First-principles data

We ran r2SCAN meta-GGA on the Σ77 (645)[11-2] symmetric tilt grain boundary in fcc Rh and found that its shortest Rh-Rh distance is 2.45 Å.